According to rev-vdW-DF2, rhombohedral Ba3Cu3Si2 [R-3m, rhombohedral] has a volume of 24.3 Å³/atom.